Calculated properties

Task: estimate the PBEsol result for thortveitite-type cadmium pyroarsenate.
Answer: hole mass (harmonic mean over directions) 1.606 m_e

Task: estimate the PBE result for fluorite-type strontium chloride in Fm-3m ((001) in-plane biaxial strain of -1%).
Answer: hole mass (harmonic mean over directions) 1.080 m_e, energy relative to the unstrained cell 1.389 meV/atom and mean in-plane stress, positive in tension -0.775 GPa